Simulation summary

Compound; Symmetry; System; Theory; Remark; Result
monoclinic TaOI₂; C2/m; -; HISS; -; electron effective mass 0.78 m_0
orthorhombic Ca₆IrAg₅(010); Cmmm; t_film = 7.6 Å; HSEsol; doubtful; WF 3.16 eV
monoclinic Ca₂PbSnO₆; P2₁/c; -; r2SCAN meta-GGA; -; mean atomic volume 13.0 Å³/atom
ZrVO4; C2/m; F substituting for O (site 2 of 4), 12.5% F; r2SCAN meta-GGA; -; calculated E_gap (HOMO-LUMO) 0.568 eV
HfTe; -; (11-20) slab, ~7 Å thick, outermost Te replaced by Se; rev-vdW-DF2; -; E_vac − E_CBM 3.71 eV
tetragonal Y₂IrIn(110); P4/mmm; t_film = 12.1 Å; HSE06 hybrid DFT; -; WF 3.53 eV
monoclinic InAlTe₂S; Cm; -; r²SCAN+D3(BJ); -; compression modulus 28 GPa
orthorhombic GaAl₂PSb₂(100); Imm2; t_film = 8.4 Å; MS1; -; E_vac − E_CBM 4.02 eV
Sr2YS3; P-3m1; neutral Xe interstitial, 24-atom cell; DFT-LDA; -; electronic DOS in a window of about ±0.4 eV centered on the Fermi energy 0.255 states/eV per atom
tetragonal Cs₂ReFBr₅(100); I4mm; t_film = 11.2 Å; DFT (PBEsol); not the ground state; IP 5.25 eV
monoclinic Au₈Al; C2/m; -; r2SCAN meta-GGA; -; mean atomic volume 17.2 Å³/atom
hexagonal Sc₄InC₂S; P-6m2; neutral interstitial N (Nᵢ), 32-atom supercell; MS-PBEl; -; electronic DOS in a window of about ±0.4 eV centered on the Fermi energy 0.286 states/eV per atom
K2FeO6I; Fm-3m; neutral I vacancy, 40-atom cell, from the pure elements; DFT (PBEsol); not the ground state; defect formation energy 5.12 eV
tetragonal RhPd₃(100); I4/mmm; t_film = 3.9 Å; DFT (PBEsol); -; WF 5.25 eV
trigonal FeAlF₆; P-31c; neutral Al self-interstitial (Alᵢ), 48-atom simulation cell, with respect to the elemental phases; DFT (PBEsol); -; defect formation energy -4.41 eV
K2MnGeF6; R-3; Ag substituting for Ge, 1 in 4; HSE06 hybrid DFT; -; "total spin magnetic moment of the cell 19 μB; max. atomic spin moment ms 4.355 μB"
ScInO3; R3; Ge substituting for In (site 1 of 2), 1 in 8; r2SCAN meta-GGA; doubtful; "total spin magnetic moment of the cell 0.407 μB; max. atomic spin moment ms 0.015 μB"
tetragonal CaPtCuGa₂(100); P4/nmm; t_film = 4.3 Å; r²SCAN+SOC; -; WF 3.24 eV
alpha-cristobalite GeO2; P41212; Pt substituting for Ge, 1 in 8; DD-RSH-CAM; -; "calculated E_gap (HOMO-LUMO) 4.699 eV; total spin magnetic moment of the cell 2 μB; max. atomic spin moment ms 0.900 μB"
Co2Pt; I4/mmm; (110) surface, 5.6 Å film; DFT (PBEsol); -; WF 5.18 eV
trigonal In₄Ga₄S₃Se₅; P3m1; neutral In vacancy (V_In) (site 4 of 4), 48-atom simulation cell, with respect to the elemental phases; mBEEF; doubtful: it includes the strain energy of another functional's geometry; defect formation energy 3.01 eV
trigonal BaMgAu₂Zn₂; P-3m1; -; r2SCAN meta-GGA; -; "length of lattice vector a 4.525 Å; lattice constant c 7.611 Å; density 8.443 g cm⁻³; average nearest-neighbour interatomic distance 2.825 Å; minimum atomic pair distance r_min 2.613 Å"
orthorhombic SrSbO₂Cl; Cmcm; -; DFT-LDA; without LO-TO splitting; highest-frequency Γ mode without LO–TO splitting 594 cm-1
monoclinic Hf₂ZrC₃; C2/m; neutral C vacancy (V_C) (next to 3 Hf and 3 Zr), 24-atom simulation cell, with respect to the elemental phases; r2SCAN meta-GGA; -; defect formation energy 1.73 eV